Simulation summary

HSE06 on r²SCAN geometries gives an O atom (bonded to 2 In and 2 Zn at 1.95 to 2.37 Å) in amorphous In-Ga-Zn oxide (In:Ga:Zn = 1:1:2) (defect-free, quenched sample 4) (remark: such values missed their lab check; a learned potential made the glass; the sign means little, as η is near 1) a ¹⁷O quadrupole coupling C_Q (eQV_zz/h) of -2.00 MHz.